When amorphous Si₀.₅₆B₀.₂₉Al₀.₁₅O₁.₀₈₃N₀.₄₆₄ is calculated with r2SCAN (remark: a learned potential made the glass), the εs is 5.102.
When amorphous Ge₄₈Se₃₂Te₂₀ is calculated with r2SCAN (remark: a learned potential made the glass), the εs is 24.279.